First-principles data

Within DFT-HSE06, a cobalt atom occupying a silicon lattice site (CoSi) in sinoite (N₂OSi₂) (charge -2, spin 3/2, about C1 symmetry, nucleus: Co with 1 O at 1.87 Å and 3 N at 1.95 to 1.96 Å, part of the defect and with the most spin) (remark: not checked against measurements) is found to have a CQ(⁵⁹Co) of 49.0 MHz and an asymmetry parameter of the electric-field-gradient (EFG) tensor of 0.13.